DFT results

2H-aluminium nitride, molybdenum at the aluminum position (Mo_Al), charge -1, spin 2, about C1 symmetry, nucleus: Mo with 4 N at 2.11 to 2.18 Å, part of the defect and with the most spin by DFT-HSE06 (remark: not checked against measurements) => ⁹⁵Mo nuclear quadrupole coupling constant -11.7 MHz, asymmetry parameter of the electric-field-gradient (EFG) tensor 0.03
bixbyite diindium trioxide (Ia-3, cubic), complex of molybdenum at the indium position and gallium at the indium position (Mo_In–Ga_In), charge +1, spin 1, on the In site with 6 O at a mean 2.18 Å and the In site with 6 O at a mean 2.19 Å, about C1 symmetry, nucleus: Mo with 6 O at 2.00 to 2.17 Å, part of the defect and with the most spin by r2SCAN on HSE06 geometries (remark: not checked against measurements) => ⁹⁵Mo nuclear quadrupole coupling constant 6.97 MHz